DFT results

Pd2AlGe (P21/c) / HISS+SOC / theoretical bandgap: 0.00 eV
monoclinic RbLiTeBr4Cl2 (C2), keeping the CsLiTeBr4Cl2 lattice / vdW-DF-cx (remark: doubtful) / hole effective mass (harmonic mean over directions): 6.592 m_e